Simulation summary

tetragonal VTaC2 (P4/mmm, no. 123), (110) surface plane, slab thickness = 8.6 Å by PBEsol => vacuum work function 3.9 eV
rhombohedral Zr4WC5 (R-3m, no. 166), neutral V_C (site 1 of 3), 30 atoms/cell by PBE => average outward relaxation of the first-neighbor shell around the defect 0.098 Å, max. displacement of host atoms 0.108 Å
orthorhombic PtNiSi2 (Pmn21, no. 31), (100) surface plane, slab thickness = 5.2 Å by PBEsol => surface energy σ 1.8 J/m^2
CdZrCSe (P3m1), (11-20) surface, 8.0 Å film by PW91 => conduction band minimum below the vacuum level 3.8 eV